Calculated properties

MACE-MPA-0 (machine-learned potential) predicts that Au2YbSi2(100) (I4/mmm, tetragonal) (10.6 Å thick film) has a surface energy of 0.91 J/m².
HSE06 gives WV4(0001) (R-3m, rhombohedral) (13.0 Å thick film) (remark: doubtful: it includes the strain energy of another functional's geometry) a surface energy of 3.03 J/m².
HSE06 predicts that the (110) surface of RbAuSeS2 (C2/c) (10.9 Å film) has a surface energy of 0.10 J/m².
PBEsol predicts that a (001) slab of titanium dioxide (TiO2) (Pnma, orthorhombic) (4.5 Å thick film) has a surface energy of 0.80 J/m². When TiO2 (rutile, P42/mnm) is measured, the mean surface energy is 2.2 J/m² (calorimetry).
r2SCAN-L gives Sn4ZnRh2(10-11) (R-3m, rhombohedral) (11.1 Å thick film) (remark: doubtful: it includes the strain energy of another functional's geometry) a surface energy of 0.76 J/m².
PBEsol predicts that La6C2N(010) (C2/m, monoclinic) (7.3 Å thick film) has a surface energy of 0.88 J/m².
optB88-vdW predicts that CdAg2SiS3Te(010) (Cm, monoclinic) (15.7 Å thick film) (remark: doubtful: it includes the strain energy of another functional's geometry) has a surface energy of 0.48 J/m².
PBEsol predicts that Bi2Se2Te(010) (Immm, orthorhombic) (8.7 Å thick film) has a surface energy of 0.25 J/m².